DFT results

Q: What does PBEsol on HSE06 geometries give for substitutional Ir on the Hf site in baddeleyite-type hafnium oxide (charge +2, spin 3/2, about C1 symmetry, nucleus: O with 1 Ir at 1.95 Å and 3 Hf at 2.28 to 2.57 Å, 1.95 Å from the atom with the most spin) (remark: the ground state is unsure)?
A: The isotropic ¹⁷O HFCC is -3.35 MHz, the ¹⁷O dipolar hyperfine coupling T (A∥ = a_iso + 2T) is 6.03 MHz, the e²qQ/h for ¹⁷O is -4.02 MHz and the Voronoi spin population of the atom is 0.232 electrons.

Q: What does HSE06 give for substitutional Cd on the Al site in α-alumina (R3̄c, #167) (charge 0, spin 1/2, about C1 symmetry, nucleus: O with 3 Al at 1.82 to 1.95 Å and 1 Cd at 2.23 Å, 2.67 Å from the atom with the most spin)?
A: The isotropic ¹⁷O HFCC is -4.18 MHz, the ¹⁷O dipolar hyperfine coupling T (A∥ = a_iso + 2T) is -9.55 MHz, the Voronoi spin population of the atom is 0.053 electrons, the atomic s spin population ρs (PAW sphere) is 0.001 electrons and the local p-channel spin population (PAW-sphere projection) is 0.048 electrons.